| formula | symmetry | case | theory | remark | CBM effective mass [m_0] | observed |
|---|---|---|---|---|---|---|
| Pb₃Ti₂SnO₉ | Pm, no. 6 | biaxially strained by +2% in the (001) plane | PBE+U | - | 0.86 | - |
| monoclinic hafnium(IV) oxide | - | biaxially strained by -1.2% in the (001) plane | r2SCAN+rVV10 | - | 1.35 | - |
| GeSiN₂O | Cm, no. 8 | - | DFT-PBE | - | 0.45 | - |
| tetragonal lead(II) titanate | P4mm, no. 99 | biaxially strained by -2% in the (110) plane | DFT-PBE | doubtful: it relaxed to a cell whose proportions differ from the given one's by over 8% | 0.90 | - |
| Ge3Si3N8 | R-3m | - | DFT-PBE | - | 0.33 | - |
| GaBAs₂ | P4̄m2, no. 115 | - | DFT-PBEsol | - | 0.24 | - |
| anatase-type tin(IV) oxide | - | under biaxial strain of +2.4% in the (001) plane, other dimensions fixed | DFT-r2SCAN | - | 0.24 | unstrained SnO2 (P42/mnm): electron mass 0.3 m_e (density-of-states) |
| AlBiO₄ | P3₂21, no. 154 | fixed AlSbO₄ cell | DFT-PBEsol | - | 0.44 | - |